NaLaSe<sub>2</sub> (space group R-3m, rhombohedral) | r2SCAN | electronic part of the relative permittivity at the r²SCAN level 5.37
(As2H4)(H2S)6(As4S4)4 (space group P1) | r2SCAN | electronic part of the relative permittivity at the r²SCAN level 4.80
Li<sub>4</sub>Sc<sub>3</sub>Zr<sub>7</sub>Ir<sub>8</sub>Cu<sub>3</sub>Sn<sub>6</sub>Sb<sub>4</sub> (space group Pm, monoclinic) | r2SCAN | electronic part of the relative permittivity at the r²SCAN level 17.63
MgZn<sub>8</sub>P<sub>2</sub>Se<sub>6</sub> (space group Imm2, orthorhombic) | r2SCAN | electronic part of the relative permittivity at the r²SCAN level 7.03
MoSeS (space group P3m1, trigonal) | r2SCAN | electronic part of the relative permittivity at the r²SCAN level 12.53
Cu<sub>2</sub>HgZn<sub>5</sub>Al<sub>2</sub>Te<sub>10</sub> (space group C2, monoclinic) | r2SCAN | electronic part of the relative permittivity at the r²SCAN level 8.61
CaBi<sub>2</sub>O(BO<sub>3</sub>)<sub>2</sub> (space group Pnma, orthorhombic) | r2SCAN | electronic part of the relative permittivity at the r²SCAN level 4.29
Hg<sub>3</sub>Ga<sub>2</sub>S<sub>6</sub> (space group P2<sub>1</sub>, monoclinic) | r2SCAN | electronic part of the relative permittivity at the r²SCAN level 6.70
orthorhombic NaTaO3 (space group Pnma) | r2SCAN | electronic part of the relative permittivity at the r²SCAN level 4.75
kyawthuite (BiSbO<sub>4</sub>) | r2SCAN | electronic part of the relative permittivity at the r²SCAN level 5.00
K2ZnZrSe3S (space group Cm) | r2SCAN | electronic part of the relative permittivity at the r²SCAN level 5.98
Al<sub>2</sub>Si<sub>2</sub>Se<sub>7</sub> (space group C2, monoclinic) | r2SCAN | electronic part of the relative permittivity at the r²SCAN level 5.63
Sr<sub>2</sub>NiO<sub>3</sub> (space group Immm, orthorhombic) | r2SCAN | electronic part of the relative permittivity at the r²SCAN level 5.02
AgCu<sub>2</sub>VTe<sub>4</sub> (space group P-42m, tetragonal) | r2SCAN | electronic part of the relative permittivity at the r²SCAN level 9.30
Rb<sub>2</sub>SrHfO<sub>4</sub> (space group P2/c, monoclinic) | r2SCAN | electronic part of the relative permittivity at the r²SCAN level 3.40
NaTiS4 (space group P21/c) | r2SCAN | electronic part of the relative permittivity at the r²SCAN level 6.41
Ca<sub>3</sub>Ta<sub>4</sub>O<sub>12</sub>F<sub>2</sub> (space group R-3m, rhombohedral) | r2SCAN | electronic part of the relative permittivity at the r²SCAN level 4.14
Lu<sub>2</sub>MoO<sub>6</sub> (space group C2/c, monoclinic) | r2SCAN | electronic part of the relative permittivity at the r²SCAN level 4.58
In<sub>7</sub>AsP<sub>6</sub> (space group R3, rhombohedral) | r2SCAN | electronic part of the relative permittivity at the r²SCAN level 9.97
BaCaBe<sub>4</sub>N<sub>4</sub> (space group P4/nbm, tetragonal) | r2SCAN | electronic part of the relative permittivity at the r²SCAN level 5.01
KCu<sub>3</sub>S<sub>2</sub> (space group P-3m1, trigonal) | r2SCAN | electronic part of the relative permittivity at the r²SCAN level 5.34
BaCu2GeSe2S2 (space group P3121) | r2SCAN | electronic part of the relative permittivity at the r²SCAN level 7.88
GeTe (space group P63mc) | r2SCAN | electronic part of the relative permittivity at the r²SCAN level 7.79 [experiment: GeTe (R3m): electronic permittivity 36 (295 K)]
Be<sub>2</sub>Sn<sub>3</sub>Se<sub>3</sub>S<sub>3</sub>Cl<sub>4</sub> (space group P2/m, monoclinic) | r2SCAN | electronic part of the relative permittivity at the r²SCAN level 4.25
orthorhombic perovskite CdHfO<sub>3</sub> | r2SCAN | electronic part of the relative permittivity at the r²SCAN level 4.70
Al3O4(OH) (space group P-1) | r2SCAN | electronic part of the relative permittivity at the r²SCAN level 3.00
GaAl4N5 (space group I-4) | r2SCAN | electronic part of the relative permittivity at the r²SCAN level 4.47
TlIn3O3(OH)5F (space group Pmn21) | r2SCAN | electronic part of the relative permittivity at the r²SCAN level 3.62
alpha-V<sub>2</sub>O<sub>5</sub> | r2SCAN | electronic part of the relative permittivity at the r²SCAN level 5.15 [experiment: electronic permittivity 4]
AgGa<sub>5</sub>Se<sub>8</sub> (space group P-4, tetragonal) | r2SCAN | electronic part of the relative permittivity at the r²SCAN level 7.72
Hf<sub>2</sub>Ta<sub>2</sub>O<sub>9</sub> (space group Ima2, orthorhombic) | r2SCAN | electronic part of the relative permittivity at the r²SCAN level 5.39
delafossite CuGaO<sub>2</sub> (space group R-3m, rhombohedral) | r2SCAN | electronic part of the relative permittivity at the r²SCAN level 5.46